- ordered Ge<sub>0.5</sub>Si<sub>0.5</sub>O<sub>2</sub> [P2<sub>1</sub>], F replacing O (site 1 of 4), 1 out of 16: PBE0@PBE calculated gap between filled and empty levels 2.766 eV, net spin moment of the cell 1 μB, largest spin moment on one atom 0.219 μB
- ordered Sn<sub>0.25</sub>Si<sub>0.25</sub>Ge<sub>0.5</sub> [P3m1]: HSE03 calculated gap between filled and empty levels 0.000 eV
- ordered In<sub>0.25</sub>Ga<sub>0.75</sub>N [P6<sub>3</sub>mc], neutral In-site vacancy, simulation box of 32 atoms: HSE06@PBE calculated gap between filled and empty levels 0.961 eV, net spin moment of the cell 3 μB, largest spin moment on one atom 0.260 μB
- ordered SnS<sub>0.5</sub>Se<sub>1.5</sub> [P-3m1], Nb replacing Sn (next to 6 Se), Nb doping level: 25%: HSE03 calculated gap between filled and empty levels 0.000 eV
- hexagonal GeSb4Te7 [P-3m1], neutral Ge-on-Te antisite (site 4 of 4), 36-atom cell: DFT (r2SCAN) calculated gap between filled and empty levels 0.000 eV
- B<sub>2</sub>SbAs [R3m], neutral B-site vacancy (next to 1 As and 3 Sb), simulation box of 32 atoms: DFT (PBEsol) calculated gap between filled and empty levels 0.000 eV
- cubic CsHgCl<sub>3</sub>: DFT (PBE) calculated gap between filled and empty levels 0.000 eV
- In4Sb3P [P-43m], neutral In vacancy, 32-atom cell: DFT (r2SCAN) calculated gap between filled and empty levels 0.000 eV
- Ag<sub>2</sub>InGaO<sub>4</sub> (silver indium gallium oxide) [P-6m2], N replacing O (site 2 of 4), N doping level: 12.5%: DFT (PBE) calculated gap between filled and empty levels 0.000 eV
- SnBiSbSe<sub>4</sub> [R3m]: DFT (LDA) calculated gap between filled and empty levels 0.113 eV
- ordered Sb<sub>2</sub>Se<sub>0.5</sub>S<sub>2.5</sub> [P1], neutral S-site vacancy (site 2 of 5), simulation box of 30 atoms: DFT (LDA) calculated gap between filled and empty levels 0.141 eV
- GeSi5 [Imm2], neutral Si vacancy (next to 2 Ge and 2 Si), 30-atom cell: DFT (r2SCAN) calculated gap between filled and empty levels 0.000 eV
- PdPt<sub>3</sub>S<sub>3</sub>Te [Pm], Fe replacing Pt (next to 2 S and 2 Te), Fe doping level: 16.7%: hybrid DFT (HSE06) (remark: doubtful: the moment doesn't fit the electron count, so bands are partly filled on this k-mesh) calculated gap between filled and empty levels 0.000 eV, net spin moment of the cell 3.75 μB, largest spin moment on one atom 3.217 μB
- BiSbSeTe2 [P1], Ge substituting for Bi (next to 1 Se and 5 Te), 1 in 6: PBE+D3 calculated gap between filled and empty levels 0.000 eV
- ScInN2 [P4/mmm], Se substituting for N (next to 2 In and 4 Sc), 1 in 16: AM05 calculated gap between filled and empty levels 0.000 eV
- ordered Si<sub>0.5</sub>Sn<sub>0.5</sub> [Pmm2], As replacing Sn (site 3 of 4), As doping level: 12.5%: DFT (r2SCAN) calculated gap between filled and empty levels 0.000 eV
- Ge [P-3m1], neutral H interstitial, 36-atom cell: DFT (LDA) calculated gap between filled and empty levels 0.000 eV
- ordered AlSe<sub>0.75</sub>S<sub>0.25</sub> [P3m1], neutral Al self-interstitial, simulation box of 32 atoms: PBE+D3 calculated gap between filled and empty levels 0.000 eV
- GeSb<sub>2</sub>Se<sub>2</sub>Te<sub>2</sub> [R3m], As replacing Se (3-fold site), As doping level: 5.56%: optB86b-vdW calculated gap between filled and empty levels 0.000 eV
- AlGa3Sb4 [P-43m], neutral Cu interstitial, 32-atom cell: optB88-vdW calculated gap between filled and empty levels 0.000 eV
- diamond (C), neutral interstitial H atom, simulation box of 32 atoms: PBE0 calculated gap between filled and empty levels 2.295 eV, net spin moment of the cell 1 μB, largest spin moment on one atom 0.136 μB
- tsumoite (BiTe), Se replacing Te (site 3 of 3), Se doping level: 5.56%: PBE+D4 calculated gap between filled and empty levels 0.032 eV
- PbSn<sub>4</sub>Se<sub>5</sub> (lead tin selenide) [I4/mmm], Cu replacing Sn (site 2 of 2), Cu doping level: 25%: PW91 calculated gap between filled and empty levels 0.000 eV
- InB<sub>3</sub>P<sub>2</sub>Sb<sub>2</sub> [R3m], Sn replacing In, 1 out of 4: DFT (PBE) calculated gap between filled and empty levels 0.000 eV
- MoSSe [P3m1], As substituting for S (site 4 of 4), 8.33% As: DFT (LDA) calculated gap between filled and empty levels 0.000 eV
- Sn2Ge5Si [P3m1], In substituting for Sn (next to 1 Ge and 3 Si), 12.5% In: vdW-DF-C09 calculated gap between filled and empty levels 0.000 eV
- D019 Ti<sub>3</sub>Ga, W replacing Ti, 1 out of 18: DFT (r2SCAN) calculated gap between filled and empty levels 0.000 eV
- stannite Cu<sub>2</sub>CdSnS<sub>4</sub>, neutral Cd-on-S antisite, simulation box of 32 atoms: DFT (PBE) calculated gap between filled and empty levels 0.000 eV
- Ga<sub>2</sub>AlAsSb<sub>2</sub> [Cmc2<sub>1</sub>]: DFT (PBEsol) calculated gap between filled and empty levels 0.000 eV
- Al<sub>3</sub>As<sub>2</sub>Sb [P3m1], neutral Al self-interstitial, simulation box of 48 atoms: PBE+D3(BJ) calculated gap between filled and empty levels 0.000 eV
- CdZn3O4 [P3m1]: PBE+D3 calculated gap between filled and empty levels 0.187 eV
- Sn<sub>2</sub>GeSeTe<sub>2</sub> [P3m1], Sb replacing Sn (next to 6 Te), 1 out of 8: DFT (PBEsol) calculated gap between filled and empty levels 0.000 eV